First-principles data

formula & space group & case & functional & remark & calculated band-gap energy [eV] & measured \\
\hline
Ba$_{2}$CaReS$_{6}$ & I4/m & ε_[001] = -3%, uniaxial & rev-vdW-DF2 & - & 0.00 & - \\
MgZnO2 & R-3m & -1.5% uniaxial strain along [0001] & DFT-PBEsol & - & 2.62 & Mg0.5Zn0.5O (alloy): band gap = 4.5 eV (film) \\
Zn$_{4}$SnSiO$_{8}$ & F$\bar{4}$3m & strained +2.4% in shear between [110] and [001] & HSEsol & - & 3.15 & - \\
TaNbFe$_{4}$Ga$_{2}$ & R$\bar{3}$m & - & DFT-PBE & doubtful: the gap is so narrow that the bands may be crossed or inverted & 0.03 & - \\
LiBiHfPbO$_{6}$ & F$\bar{4}$3m & under 9 GPa pressure & DFT-HSE06 & - & 2.29 & - \\
δ-AuSn & - & strained +1.5% in shear between [0001] and [11$\bar{2}$0] & DFT-r2SCAN & - & 0.00 & unstrained AuSn (B8_1, P63/mmc): band gap = 0 eV (a metal, no gap) \\
CrNiTe2 & P-3m1 & - & AM05 & - & 0.00 & - \\
ScGaAl$_{2}$N$_{4}$ & Pm & ε$_{biax}$ = -0.8% in the (001) plane & DFT-HSE06 & - & 4.39 & - \\
diamond-cubic Ge & Fd-3m & - & DFT-HSE06 & - & 0.29 & - \\
HfAsI & P3m1 & - & GW (G₀W₀@PBE) & - & 1.72 & - \\
CsSnClI$_{2}$ & Pmmm & ε$_{biax}$ = +1% in the (001) plane & DFT-PBE & - & 1.60 & - \\
Sr$_{2}$HfZrO$_{6}$ & Pmm2 & - & DFT-PBEsol & - & 3.52 & - \\
YLuSi$_{2}$O$_{7}$ & C2 & under 3 GPa pressure & DFT-HSE06 & - & 6.67 & - \\
CaCNBi & R3m & - & RPBE+SOC & doubtful: it relaxed to a cell whose proportions differ from the given one's by over 8% & 0.77 & - \\
TiSnS4 & P3m1 & - & PBE+D3(BJ) & - & 0.38 & - \\
Li$_{3}$GeC$_{2}$ & Imm2 & - & HSE06@PBE & - & 1.64 & - \\
InAl5N6 & P3m1 & -1.6% biaxial strain in the (0001) plane & HSE06@PBE & - & 2.62 & - \\
YSbTe$_{4}$ & P$\bar{6}$m2 & - & rev-vdW-DF2 & - & 0.00 & - \\
MnCoSn$_{4}$ & I422 & ε$_{biax}$ = +0.75% in the (110) plane & DFT-PBE & doubtful & 0.00 & - \\
InAl$_{3}$NAs$_{3}$ & Cm & - & HSE06@PBE & - & 1.12 & - \\
Sn2SbVO6 & Amm2 & - & DFT-HSE06 & - & 2.21 & - \\
HfZr$_{2}$CN$_{2}$ & Immm & - & DFT-PBE & - & 0.00 & - \\
TiSi$_{2}$O$_{6}$ & C222 & strained +1.5% in shear between [001] and [100] & DFT-HSE06 & - & 5.86 & - \\
bismuth niobate & Cmmm & - & DFT-PBE & - & 1.34 & BiNbO4 (phase not stated): band gap = 2.6 eV \\